Calculated properties

At the r2SCAN meta-GGA level, an In atom (bonded to 5 O; 3.59 Å from the defect) at interstitial H (charge -1; as a hydroxyl; nearest metals Zn at 2.3 Å, Zn at 2.6 Å, In at 2.9 Å, In at 3.0 Å and In at 3.3 Å) in amorphous InGaZnO4 of low density (5.24 g/cm³) (remark: such values missed their lab check, which had only other elements; a learned potential made the glass; metals trap two of the electrons, and in HSE06 such forms are almost never as stable as charge +1) shows a quadrupole coupling C_Q of ¹¹⁵In of -273 MHz and a field-gradient asymmetry η of 0.68.